reaction MoH2Cp2* + H* → MoHCp2* + H2* on Mo(111); RPBE//rev-vdW-DF2 (remark: the barrier may be far too high, as the path may not begin at the reactant's lowest pose); activation barrier with respect to the separately adsorbed reactants 1.30 eV
SiCl3N(CH3)2(ads) → N(CH3)2(ads) + SiCl3(ads) on hexagonal MoSi2(10-11) (Si termination); rev-vdW-DF2 (remark: not checked against measurements); reaction energy for separately adsorbed reactants and products -0.51 eV